DFT results

1. Mg3ReH7 [P63/mmc], (10-10) surface, ending in Mg2H3 over 4 H: r2SCAN filled surface states above valence top 0.11 eV, empty surface states below conduction bottom 0.11 eV, tensile surface stress averaged over directions 0.7 N/m
2. CaPtF6 [P-31c], (10-12) surface, ending in 2 F over 2 F: r2SCAN filled surface states above valence top 0.49 eV, empty surface states below conduction bottom 0.36 eV, tensile surface stress averaged over directions 1.1 N/m
3. AuNaS<sub>4</sub>O<sub>14</sub> [P2<sub>1</sub>/c, no. 14], (010)-oriented surface, O termination above O, S and 2 O: r2SCAN filled surface states above valence top 0.16 eV, tensile surface stress averaged over directions 0.1 N/m
4. SrP<sub>2</sub>O<sub>6</sub> [P2<sub>1</sub>/c, no. 14], (001)-oriented surface, Sr termination above O: r2SCAN filled surface states above valence top 1.01 eV, empty surface states below conduction bottom 1.73 eV, tensile surface stress averaged over directions -0.6 N/m
5. K<sub>2</sub>Co(CO<sub>3</sub>)<sub>2</sub>·4H<sub>2</sub>O [P2<sub>1</sub>/c, no. 14], (10-1)-oriented surface, 2 H termination above a half-occupied layer of O<sub>4</sub>H<sub>4</sub>, O and KC: r²SCAN+U+rVV10 filled surface states above valence top 0.23 eV, tensile surface stress averaged over directions 0.0 N/m
6. ZnCaO<sub>2</sub> [Pna2<sub>1</sub>, no. 33], (010)-oriented surface, O termination above CaZn, O and CaZnO: r2SCAN filled surface states above valence top 0.12 eV, tensile surface stress averaged over directions 0.6 N/m
7. NaP<sub>15</sub> [P-1, no. 2], (1-10)-oriented surface, a half-occupied layer of P termination above 2 P, 2 P, P, a half-occupied layer of P and 2 P: r²SCAN+rVV10 filled surface states above valence top 0.24 eV, tensile surface stress averaged over directions 0.0 N/m
8. C<sub>9</sub>H<sub>9</sub>ClCuN<sub>5</sub> [P-1, no. 2], (111)-oriented surface, H termination above CHCl: r²SCAN+rVV10 filled surface states above valence top 0.19 eV, tensile surface stress averaged over directions 0.1 N/m